v2-sregTM predicts that hexagonal CaAg$_{2}$ (No. 191) has a reflectivity at 589 nm of 71.29 %, a refractive index at a wavelength of 589 nm of 1.555, a k (589 nm) of 3.890, a refractive index at a wavelength of 193 nm of 0.951 and a k (193 nm) of 1.417.

DFT-r2SCAN gives orthorhombic Sr$_{4}$CdInSi$_{2}$ (No. 25) (2 + 2 superlattice) a reflectivity at 589 nm of 41.69 %, a refractive index at a wavelength of 589 nm of 2.744, a k (589 nm) of 2.192, a refractive index at a wavelength of 193 nm of 1.016 and a k (193 nm) of 1.569.

LAK gives tetragonal ZrTaNbN (No. 99) (1 + 1 superlattice) a reflectivity at 589 nm of 52.21 %, a refractive index at a wavelength of 589 nm of 2.512, a k (589 nm) of 2.948, a refractive index at a wavelength of 193 nm of 1.566 and a k (193 nm) of 2.374.

AM05 gives tetragonal Cr$_{4}$In (No. 87) (remark: not the ground state; doubtful) a reflectivity at 589 nm of 66.30 %, a refractive index at a wavelength of 589 nm of 4.707, a k (589 nm) of 4.827, a refractive index at a wavelength of 193 nm of 1.488 and a k (193 nm) of 2.400.

DFT-PBEsol predicts that tetragonal TaPdPtNi (No. 129) (1 + 1 superlattice) has a reflectivity at 589 nm of 56.69 %, a refractive index at a wavelength of 589 nm of 5.223, a k (589 nm) of 3.084, a refractive index at a wavelength of 193 nm of 1.379 and a k (193 nm) of 2.237.

SG4 predicts that HfTaSi (Pnma) has a reflectivity at 589 nm of 51.70 %, a refractive index at a wavelength of 589 nm of 3.586, a k (589 nm) of 2.944, a refractive index at a wavelength of 193 nm of 1.974 and a k (193 nm) of 2.197.

DFT (LDA) gives ZrPdPtGe2 (I-4m2) a reflectivity at 589 nm of 52.36 %, a refractive index at a wavelength of 589 nm of 3.109, a k (589 nm) of 3.036, a refractive index at a wavelength of 193 nm of 1.882 and a k (193 nm) of 2.277.

AM05 predicts that tetragonal Nb$_{5}$Pd (No. 123) has a reflectivity at 589 nm of 65.48 %, a refractive index at a wavelength of 589 nm of 2.862, a k (589 nm) of 4.271, a refractive index at a wavelength of 193 nm of 0.825 and a k (193 nm) of 2.733.

G0W0+BSE gives cubic perovskite YAlO$_{3}$ (No. 221) a reflectivity at 589 nm of 13.14 % and a refractive index at a wavelength of 589 nm of 2.137. When YAlO3 (Pnma) is measured, the refractive index is 1.938 (at 589 nm).

DFT-r2SCAN predicts that tetragonal Ir$_{2}$Co$_{2}$SiGe (No. 99) (1 + 1 superlattice) (remark: doubtful: the cells may be in different spin or electronic states, so their differences needn't come from the stated change) has a reflectivity at 589 nm of 53.71 %, a refractive index at a wavelength of 589 nm of 3.479, a k (589 nm) of 3.162, a refractive index at a wavelength of 193 nm of 1.956 and a k (193 nm) of 2.115.

DFT-r2SCAN predicts that BaGe2 (P-3m1) has a reflectivity at 589 nm of 44.24 %, a refractive index at a wavelength of 589 nm of 3.819, a k (589 nm) of 2.043, a refractive index at a wavelength of 193 nm of 0.745 and a k (193 nm) of 2.159.

DFT-r2SCAN predicts that TaRhCoCd (I-4m2) has a reflectivity at 589 nm of 59.12 %, a refractive index at a wavelength of 589 nm of 3.982, a k (589 nm) of 3.761, a refractive index at a wavelength of 193 nm of 1.158 and a k (193 nm) of 2.230.

DFT-r2SCAN gives tetragonal PtMn$_{4}$ (No. 87) (remark: not the ground state; doubtful: two programs disagree under PBEsol) a reflectivity at 589 nm of 70.52 %, a k (589 nm) of 5.340 and a k (193 nm) of 2.353.

LAK gives quaternary Heusler MnFeCoGa (No. 216) (1 + 1 superlattice) a reflectivity at 589 nm of 42.96 %, a refractive index at a wavelength of 589 nm of 2.385, a k (589 nm) of 2.295, a refractive index at a wavelength of 193 nm of 1.521 and a k (193 nm) of 1.766.

DFT-r2SCAN predicts that HgCu2SbSe2S2 (Fmm2) (1 + 1 superlattice) has a reflectivity at 589 nm of 34.43 %, a refractive index at a wavelength of 589 nm of 3.223, a k (589 nm) of 1.352, a refractive index at a wavelength of 193 nm of 1.921 and a k (193 nm) of 1.843.

revTPSS gives V2Pd (P4/nmm) a reflectivity at 589 nm of 64.05 %, a refractive index at a wavelength of 589 nm of 3.531, a k (589 nm) of 4.331, a refractive index at a wavelength of 193 nm of 0.955 and a k (193 nm) of 2.352.

rev-vdW-DF2 gives MnNiSeS (Pmm2) (1 + 1 superlattice) a reflectivity at 589 nm of 41.37 %, a refractive index at a wavelength of 589 nm of 2.696, a k (589 nm) of 2.176, a refractive index at a wavelength of 193 nm of 1.601 and a k (193 nm) of 1.379.

LAK gives D019 Ni$_{3}$Sn a reflectivity at 589 nm of 60.00 %, a refractive index at a wavelength of 589 nm of 2.302, a k (589 nm) of 3.481, a refractive index at a wavelength of 193 nm of 1.609 and a k (193 nm) of 1.888.

r2SCAN+rVV10 predicts that orthorhombic ordered ZrIn$_{0.5}$Al$_{0.5}$ (No. 65) has a reflectivity at 589 nm of 46.81 %, a refractive index at a wavelength of 589 nm of 3.031, a k (589 nm) of 2.558, a refractive index at a wavelength of 193 nm of 1.712 and a k (193 nm) of 2.551.

DFT-r2SCAN gives tetragonal CdHgOTe (No. 81) (2 + 2 superlattice) a reflectivity at 589 nm of 32.10 %, a refractive index at a wavelength of 589 nm of 2.872, a k (589 nm) of 1.388, a refractive index at a wavelength of 193 nm of 1.755 and a k (193 nm) of 1.768.

SCAN predicts that tetragonal Zr$_{2}$Nb$_{2}$AlGa (No. 99) (1 + 1 superlattice) has a reflectivity at 589 nm of 48.41 %, a refractive index at a wavelength of 589 nm of 2.958, a k (589 nm) of 2.696, a refractive index at a wavelength of 193 nm of 1.775 and a k (193 nm) of 1.880.

LAK predicts that tetragonal Zr$_{4}$MnFeZn$_{2}$ (No. 123) (1 + 1 superlattice) has a reflectivity at 589 nm of 53.95 %, a refractive index at a wavelength of 589 nm of 3.942, a k (589 nm) of 3.134, a refractive index at a wavelength of 193 nm of 1.274 and a k (193 nm) of 2.313.

DFT-PBEsol predicts that tetragonal YbPd$_{2}$Pt (No. 123) has a reflectivity at 589 nm of 54.28 %, a refractive index at a wavelength of 589 nm of 2.959, a k (589 nm) of 3.196, a refractive index at a wavelength of 193 nm of 1.416 and a k (193 nm) of 2.128.

DFT-r2SCAN predicts that tetragonal CdSnN$_{2}$ (No. 122) has a reflectivity at 589 nm of 20.71 %, a refractive index at a wavelength of 589 nm of 2.531, a k (589 nm) of 0.548, a refractive index at a wavelength of 193 nm of 2.066 and a k (193 nm) of 1.056.